Simulation summary

gaseous Sb(SH), name: (sulfanyl)antimony by PBE0-D3(BJ)//ωB97X-D3(BJ) (remark: the singlet is spin-contaminated, so the true gap is probably about twice this) -> singlet–triplet electronic energy gap (ES − ET) 0.22 eV
gas-phase dissociative electron attachment e⁻ + n-C4H10 → CH3CHCH2CH3⁻ + H, parent molecule: butane by CCSD(T)//ωB97X-D3(BJ) (remark: not checked against measurements) -> thermodynamic energy threshold E_thr at 0 K 4.29 eV